phoenicochroite (basic lead chromate); r2SCAN+rVV10; net moment: 0.0 μB/atom
chalcopyrite zinc germanium phosphide; r2SCAN; net moment: 0.0 μB/atom
2H-copper scandium oxide (P6_3/mmc); r2SCAN; net moment: 0.0 μB/atom
Zn4BeS5 (I-4m2); r2SCAN; net moment: 0.0 μB/atom
Zr2PbC MAX phase; r2SCAN; net moment: 0.0 μB/atom
Y4CoSe3 (P2/c); r2SCAN; net moment: 0.0 μB/atom
Ta5Si3N (P63/mcm); r2SCAN; net moment: 0.0 μB/atom
ZrNb3C4 (Pm-3m); r2SCAN; net moment: 0.0 μB/atom
Zn4SeS3 (I-42m); r2SCAN; net moment: 0.0 μB/atom
InGa4As4P (R3m); r2SCAN+rVV10; net moment: 0.0 μB/atom
CuBe2GaS4 (I-42m); r2SCAN; net moment: 0.0 μB/atom
aluminum oxyfluoride (Pmmn); r2SCAN; net moment: 0.0 μB/atom